Compound, System, Functional, Remark, "Energy of the initial state relative to the neutral dangling bond alone, H2 in the gas and a hole at the valence edge of Si0.75Ge0.25 [eV]", "Energy of the transition state relative to the neutral dangling bond alone, H2 in the gas and a hole at the valence edge of Si0.75Ge0.25 [eV]", "Energy of the final state relative to the neutral dangling bond alone, H2 in the gas and a hole at the valence edge of Si0.75Ge0.25 [eV]"
•Ge≡Si3 dangling-bond center close to the SiO2/relaxed Si0.75Ge0.25(001) interface, "0.5 Å into the Si0.75Ge0.25 from interface 2, total charge +1, reaction: Ge-H + H on an anion → bare Ge + H2", DFT (r2SCAN), one path at one site in one model; the same calculation in HSE06 missed its lab check, 0.27, 0.60, 0.36